LDA run on wurtzite GaN with Sc on 25% of the cation sites, stress-free, one quasi-random Ga36Sc12N48 cell, lowest unconstrained path found for polarization reversal in 48 formula units (remark: not checked against measurements) finished: switching barrier = 94.4 meV per formula unit
HSE06 on r2SCAN+rVV10 geometries run on cation-codoped polar orthorhombic HfO2 containing Gd (6.25% of cation sites) and Nb (6.25% of cation sites), 0 GPa, one Hf28Gd2Nb2O64 quasirandom supercell, spatially uniform +P to −P switching, tetragonal pathway (remark: not checked against measurements; probably an upper bound) finished: switching barrier = 55.7 meV per formula unit
LDA run on neodymium-doped wurtzite GaN (16.7% of cation sites), zero stress, single Ga40Nd8N48 SQS, homogeneous polarization switching via the nonpolar h-BN-like phase (remark: not checked against measurements) finished: switching barrier = 382.2 meV per formula unit, energy of the reversed state relative to the start, with the dopants left in place = 7.0 meV per formula unit, spontaneous polarization (half the charge switched along c) = 122.3 μC/cm²
LDA run on HfO2 (Pca2₁), (011) film, biaxial strain ε = -3%, uniform switching, spacer layer becoming polar and polar layer becoming spacer (remark: not checked against measurements) finished: switching barrier = 57.2 meV per formula unit, spontaneous polarization (half the charge switched along c) = 62.0 μC/cm²
PBEsol run on polar orthorhombic (Pca2_1) Hf0.5Zr0.5O2, Y on 6.25% of cation sites, compensating O vacancies on 1.56% of O sites, uncompensated O vacancies on 1.56% of O sites, all stresses relaxed to zero, one SQS model Hf15Zr15Y2O62, homogeneous (not domain-wall) switching with polar and spacer layers swapped (remark: not checked against measurements; an electronic state is unsure) finished: switching barrier = 42.3 meV per formula unit, energy of the reversed state relative to the start, with the dopants left in place = 14.7 meV per formula unit, spontaneous polarization (half the charge switched along c) = 46.1 μC/cm²
LDA run on ferroelectric orthorhombic (Pca2_1) Hf0.25Zr0.75O2 with 1.56% uncompensated oxygen vacancies (per O site), all stresses relaxed to zero, one SQS model Zr24Hf8O63, homogeneous (not domain-wall) switching with polar and spacer layers swapped (remark: not checked against measurements) finished: switching barrier = 47.4 meV per formula unit, energy of the reversed state relative to the start, with the dopants left in place = 6.8 meV per formula unit, spontaneous polarization (half the charge switched along c) = 57.3 μC/cm²
PBEsol run on gallium-doped wurtzite Al0.67Sc0.33N (16.7% of cation sites), uniform switching path through layered-hexagonal, (0001) film, ε_biax = -2%, one quasirandom Al24Sc16Ga8N48 cell (remark: not checked against measurements) finished: switching barrier = 371.9 meV per formula unit, energy of the reversed state relative to the start, with the dopants left in place = 1.3 meV per formula unit
r2SCAN run on ZrO2 (Pca2₁), (111) film, ε_xx = ε_yy = -2%, lowest unconstrained switching pathway found, 32 f.u. switched (remark: not checked against measurements) finished: switching barrier = 25.2 meV per formula unit